Simulation summary

DD-PBE0 on HSE06 geometries run on wurtzite gallium nitride, Ir-on-Ga substitution (IrGa), charge -1, spin 3/2, about C3v symmetry, nucleus: Ga with 4 N at 1.91 to 1.95 Å, 3.25 Å from the atom with the most spin, mean of 3 alike (remark: the isotropic part lacks core polarization) finished: gallium-69 contact hyperfine constant = 5.19 MHz, anisotropic part (A∥ − a_iso)/2 of the ⁶⁹Ga hyperfine interaction = -0.70 MHz
PBEsol on HSE06 geometries run on B1 magnesium oxide, Ga–vacancy complex (GaMg–VMg), charge +1, spin 1, about C2v symmetry, nucleus: Ga with 6 O at 1.97 to 2.10 Å, part of the defect, 3.57 Å from the atom with the most spin (remark: the isotropic part lacks core polarization) finished: gallium-69 contact hyperfine constant = -5.73 MHz, anisotropic part (A∥ − a_iso)/2 of the ⁶⁹Ga hyperfine interaction = 0.24 MHz
r²SCAN on HSE06 geometries run on beta-Ga2O3 [C2/m], Cl on O's site next to Li on Ga's site, charge 0, spin 1/2, on the Ga site with 4 O at a mean 1.84 Å and the O site with 3 Ga at a mean 1.91 Å, about C1 symmetry, nucleus: Ga with 4 O at 1.83 to 1.86 Å, 3.28 Å from the atom with the most spin (remark: the isotropic part lacks core polarization; in a test radical the isotropic part was over 25% off the all-electron value) finished: gallium-69 contact hyperfine constant = -25.5 MHz, anisotropic part (A∥ − a_iso)/2 of the ⁶⁹Ga hyperfine interaction = 0.63 MHz
r²SCAN on HSE06 geometries run on zinc-blende GaAs [F-43m], Mg on Ga's site next to a vacancy of As, charge +1, spin 1/2, about C3v symmetry, nucleus: Ga with 4 As at 2.47 to 2.49 Å, 3.82 Å from the atom with the most spin, mean of 3 alike (remark: this charge is never the stable one; not fully relaxed; the isotropic part lacks core polarization; in a test radical the isotropic part was over 25% off the all-electron value) finished: gallium-69 contact hyperfine constant = 13.5 MHz, anisotropic part (A∥ − a_iso)/2 of the ⁶⁹Ga hyperfine interaction = 1.64 MHz